Simulation summary

When Sr4LaZn5 in P4/mmm is calculated with r2SCAN, the magnetic moment per atom is 0.0 μB per atom.
When Cs2RbHg3F12 in C2 is calculated with r2SCAN, the magnetic moment per atom is 0.0 μB per atom.
We ran r2SCAN on Na8EuSn6 in P21/m and found that its magnetic moment per atom is 0.0 μB per atom.
When ScMgSn in Pnma is calculated with r2SCAN, the magnetic moment per atom is 0.1 μB per atom.
We ran r2SCAN on Sr3CaCu2 in C2/m and found that its magnetic moment per atom is 0.0 μB per atom.
We ran r2SCAN on Sr2VS4 in Pnma and found that its magnetic moment per atom is 0.1 μB per atom.
When Hf2Co2Al in Cmmm is calculated with r2SCAN, the magnetic moment per atom is 0.0 μB per atom.
We ran r²SCAN+U on LiCr2F6 in Pc and found that its magnetic moment per atom is 0.8 μB per atom.